First-principles data

Formula & Case & Theory & Remark & Adsorption energy before reaction (negative if bound) [eV] & Reaction energy (from the separated reactants to the separated products) [eV] & Reaction energy (from the separated reactants to the adsorbed products, before desorption) [eV] & Desorption energy of the gaseous product [eV] \\
\hline
α-cristobalite SiO2(101) with 4.9 single silanols per nm² & reaction O-SiH2(NHtBu)* + N2O → O-SiH(NHtBu)(OH)* + N2 (oxidant's insertion; following O-H* + SiH2(NHtBu)2 → O-SiH2(NHtBu)* + tBuNH2; the grafted Si is bonded to one O of the surface), 1.63 nm² cell & RPBE//r2SCAN+rVV10 & not checked against measurements & 0.20 & -3.68 & -3.53 & -0.15 \\